Simulation summary

Sc2AgAl2 (P4/mbm), neutral Ag vacancy, 30-atom cell
functional: DFT-LDA
density of states within about 0.4 eV of the Fermi level: 0.752 states/eV per atom

La4Rh3 (I-43d), neutral La antisite on the Rh site (La_Rh), calculated in a cell of 28 atoms
functional: DFT (PBEsol)
density of states within about 0.4 eV of the Fermi level: 0.774 states/eV per atom

SnPtO4, neutral O vacancy defect (Vac_O) (next to 2 Pt and 1 Sn) in a sheet, calculated in a cell of 36 atoms
functional: DFT (PBEsol)
remark: doubtful
electron affinity: 5.8 eV

KAg2PSe4 (I-42m)
functional: DFT-LDA
remark: doubtful: it includes the strain energy of another functional's geometry
formation energy: -0.3 eV/atom